Formula; Symmetry; System; Functional; Remark; Result
cubic nickel monoaluminide; Pm-3m, No. 221; step along [010] on the Al-terminated (100) surface, no reconstruction, monolayer-high; LDA on rescaled PBEsol geometries; "the same calculation in r2SCAN+rVV10 missed its lab check; not converged with the slab's thickness or the k-mesh"; step formation energy per length (extrapolated to an isolated step from terraces 5.7 to 14.3 Å wide) 8.9 meV/Å
RuAl; Pm-3m; step along [1-10] on the (110) surface, unreconstructed, one layer high; PBEsol; "the same calculation in r2SCAN+rVV10 missed its lab check; not converged with the slab's thickness or the k-mesh"; step formation energy per length (extrapolated to an isolated step from terraces 6.0 to 14.9 Å wide) 35.3 meV/Å
cubic elemental rhodium; Fm-3m, No. 225; densely packed step exposing a triangular microfacet (step B) on the (111) facet, no reconstruction, monolayer-high; PBEsol; the same calculation in r2SCAN+rVV10 missed its lab check; step formation energy per length (extrapolated to an isolated step from terraces 5.4 to 14.6 Å wide) 193.1 meV/Å